Simulation summary

Calculations on Na_i-Al_Si in quartz (SiO2) (P3221) (charge +1, spin 1/2, about C1 symmetry, nucleus: Na with 6 O at 2.18 to 2.55 Å, part of the defect, 3.45 Å from the atom with the most spin) with DD-PBE0 on HSE06 geometries (remark: HSE06, which gave the structure, may spread the hole too far; the isotropic part lacks core polarization) yield an isotropic ²³Na HFCC of 0.01 MHz and an anisotropic HFCC b for Na-23 (A_parallel = a + 2b) of 0.40 MHz.
Calculations on Na_Mg-N_O in cubic MgO (Fm-3m) (charge +1, spin 1/2, about Cs symmetry, nucleus: Na with 5 O at 2.20 to 2.23 Å and 1 N at 2.70 Å, part of the defect, 2.7 Å from the atom with the most spin) with PBEsol on HSE06 geometries (remark: this charge is never the stable one; the isotropic part lacks core polarization) yield an isotropic ²³Na HFCC of -0.84 MHz and an anisotropic HFCC b for Na-23 (A_parallel = a + 2b) of 0.58 MHz.